First-principles data

NiSi (Pnma), MnP-type structure, axes b < a < c, in uniaxial strain normal to (010), lateral lattice held by r2SCAN (remark: past the first instability in r2SCAN) → bond length d of the most stretched Si–Si pair at a tensile strain of 37.5% 3.355 Å